{"formula": "V_O+H+F near the interface of amorphous Al₂O₃ on amorphous SiO₂", "case": "a-Al₂O₃ side of interface 1, d = 1.2 Å", "xc": "HISS", "remark": "one site in one model; a nearby site is lower; a lower state of another sort isn't counted; includes a wider rearrangement of the stack; a lower structure may be missing; not checked against measurements", "binding energy (positive if bound) relative to free H and F atoms, charge +2 before and after [eV]": 8.50, "binding energy (positive if bound) relative to free H and F atoms, Fermi level at the VBM of amorphous Al₂O₃ [eV]": 8.50, "binding energy relative to a free H atom and a free F atom (positive if bound), Fermi level at mid-gap of amorphous Al₂O₃ [eV]": 8.50}
{"formula": "O vacancy with added H and F near the interface of monoclinic HfO2(001) on amorphous SiO2", "case": "within monoclinic HfO₂, 0.2 Å away from interface no. 1", "xc": "DFT (r2SCAN)", "remark": "one site in one model; not checked against measurements", "binding energy (positive if bound) relative to free H and F atoms, charge +1 before and after [eV]": 7.79, "binding energy (positive if bound) relative to free H and F atoms, charge 0 before and after [eV]": 8.91, "binding energy (positive if bound) relative to a free H atom and a free F atom (Fermi level at the CBM of monoclinic HfO2) [eV]": 8.92}
{"formula": "regular Si-Si bond with added H and F near the interface of Si4O5N2 on Si(001)", "case": "z = 1.0 Å into Si, with z = 0 at interface 1", "xc": "DFT (r2SCAN)", "remark": "one site in one model; not checked against measurements", "binding energy (positive if bound) relative to free H and F atoms, charge +2 before and after [eV]": 8.45, "binding energy (positive if bound) relative to free H and F atoms, charge 0 before and after [eV]": 7.26, "binding energy (positive if bound) relative to a free H atom and a free F atom (Fermi level at the VBM of Si) [eV]": 7.26, "binding energy (positive if bound) relative to a free H atom and a free F atom (Fermi level at mid-gap of Si) [eV]": 7.26, "binding energy (positive if bound) relative to a free H atom and a free F atom (Fermi level at the CBM of Si) [eV]": 7.26}